{"formula": "monoclinic CuSnGeTe₃", "sg": "P2₁/m, monoclinic", "xc": "r2SCAN+rVV10", "barycentre of the filled part of the Ge 4s band referenced to the Fermi energy [eV]": -7.52, "germanium 4p occupation number per atom": 2.2, "tellurium 5s occupation number per atom": 1.8, "barycentre of the filled part of the Te 5s band referenced to the Fermi energy [eV]": -11.15, "tellurium 5p occupation number per atom": 4.3, "barycentre of the filled part of the Te 5p band referenced to the Fermi energy [eV]": -2.71}
{"formula": "tetragonal CaIr₂Al₂", "sg": "P4/mbm, tetragonal", "xc": "DFT (r2SCAN)", "unscreened plasma energy of the conduction electrons [eV]": 4.71, "lowest bare plasma energy over all polarisations [eV]": 4.64, "lowest plasmon frequency [eV]": 18.12, "−ε′/ε″ (633 nm)": 0.17, "solar absorptance of an opaque sample [%]": 48, "luminous transmittance T_lum for a 10 nm thin film [%]": 35}